DFT results

## amorphous HfO₂ with 6.7 OH/nm² after O-H* + Ru(dmpd)2 → O-Ru(dmpd)* + Hdmpd, reaction Ru(dmpd)* + H2 → RuH* + Hdmpd, supercell area of 1.19 nm²
r²SCAN+rVV10 results
remark: not checked against measurements; one patch of a glass that a learned potential made; the precursor's own reaction is doubtful; the reference surface relaxed to a lower form
transition-state energy relative to the separated reactants: -0.03 eV
energy change of reaction from isolated reactants to adsorbed products: -0.22 eV